We ran r²SCAN on Al substituting for Cd in spinel CdCr<sub>2</sub>O<sub>4</sub> (substitution level 1/4) and found that its unit-cell edge length a is 8.560 Å, its ⟨d<sub>NN</sub>⟩ (dopant site, 4-fold coordination) is 1.837 Å and its atomic volume change ΔΩ/Ω<sub>0</sub> is -2.657 %.